First-principles data

We ran DD-RSH-CAM with spin-orbit coupling on SrGa2GeSiO8 in No. 14 and found that its calculated band-gap energy is 8.1 eV.
We ran r²SCAN on TiIn2Sn in No. 139 and found that its calculated band-gap energy is 0.0 eV.
When CrO3 in No. 40 is calculated with r²SCAN+U+rVV10, the calculated band-gap energy is 2.3 eV. In the lab, it shows a band gap of 2.0 eV.
When AcAuSn in F-43m is calculated with HSE06, the calculated band-gap energy is 0.0 eV.
We ran HSE06 with spin-orbit coupling on SnTeSe in No. 11 and found that its calculated band-gap energy is 0.0 eV.
We ran r²SCAN+rVV10 on CuTi2SbO6 in R3 and found that its calculated band-gap energy is 1.0 eV.
When ZrNO4 in No. 4 is calculated with r²SCAN+rVV10, the calculated band-gap energy is 2.8 eV.
When La2WO5 in I4/m is calculated with r²SCAN, the calculated band-gap energy is 0.9 eV.
We ran GW (G0W0@r²SCAN) on Cd4Nb2O9 in No. 165 (start: r²SCAN) and found that its calculated band-gap energy is 4.0 eV.
When Cs5Li3Al6TiF30 in No. 8 is calculated with HSE06, the calculated band-gap energy is 6.6 eV.
We ran r²SCAN+rVV10 on IrSF in R-3 and found that its calculated band-gap energy is 1.6 eV.
We ran HSE06 on Sr2O2(O2) in No. 12 and found that its calculated band-gap energy is 0.6 eV.
When CaPt3P2F2 in C2/m (no spin) is calculated with r²SCAN, the calculated band-gap energy is 0.0 eV.
When Zn2Ga2O5 in No. 160 is calculated with HSE06, the calculated band-gap energy is 3.0 eV.
We ran r²SCAN on Ca10Al6Si13N30 in P1 and found that its calculated band-gap energy is 2.2 eV.
When Fe2GaCrO6 in Cm is calculated with r²SCAN+U, the calculated band-gap energy is 1.8 eV.